- orthorhombic CuCo3Ni2 (space group Amm2): PBEsol net magnetic moment 1.04 μB/atom
- rhombohedral In3GaAl3P7 (space group R3m), +2% equibiaxial strain in (0001): HSE06 strain normal to the (0001) plane -1.015 %
- monoclinic Ca2CoPt3 (space group C2/m): PBEsol computed band gap 0.00 eV
- orthorhombic FeCuNi3 (space group Imm2): PET-OMat-S (machine-learned potential) (remark: without LO-TO splitting) highest zone-center phonon frequency 266 cm-1
- CoCu4Al5 (space group C2/m): r²SCAN formation energy -0.25 eV/atom
- rhombohedral Li7BiO6 (space group R3): mBJ (remark: doubtful) hole mass (harmonic mean over directions) 3.606 m_e
- triclinic C5H10N2NiO8 (space group P-1), under an applied pressure of 2 GPa: LDA net magnetic moment 0.08 μB/atom
- Mn2Zr2CSn2 (space group I4/mmm): SevenNet-l3i5 (machine-learned potential) (remark: doubtful: the cell is unstable against strain in DFT) bulk modulus 138 GPa
- chalcopyrite BeCN2 (space group I-42d): MACE-MPA-0 (machine-learned potential) elastic constant C44 316.4 GPa, Poisson's ratio (Hill average) 0.186, longitudinal speed of sound in a polycrystal 13.32 km/s, transverse speed of sound in a polycrystal 8.273 km/s, elastic Debye temperature 1483 K
- hexagonal CsRbNaAs (space group P63mc), under an applied pressure of 4 GPa: r²SCAN volume 31.7 Å³/atom
- orthorhombic ZrZnPbAl (space group Pmmm), -1.6% equibiaxial strain in (001): r²SCAN volume 19.4 Å³/atom
- trigonal NiPt4Al5 (space group P3m1), constrained to the NiAg4Al5 lattice: r²SCAN density of states within about 0.2 eV of the Fermi level 0.418 states/eV per atom
- orthorhombic Ta3W2Mo3 (space group Pmmm): revTPSS density of states within about 0.2 eV of the Fermi level 0.507 states/eV per atom
- face-centered cubic Ru: PBEsol bulk modulus 345 GPa; vs observed: Ru (P63/mmc): bulk modulus 320.8 GPa (298 K, isothermal)
- MoCoSi (space group Pnma): PET-OMat-S (machine-learned potential) bulk modulus 232 GPa
- Ba3BiO (space group Pm-3m), +1% biaxial strain in the (111) plane: r²SCAN lattice constant a 5.467 Å, density 6.475 g/cm³, mean distance to the nearest neighbour 2.955 Å, shortest distance from O to its first shell of neighbours 2.733 Å, longest distance from O to its first shell of neighbours 2.733 Å, strain normal to the (111) plane -0.725 %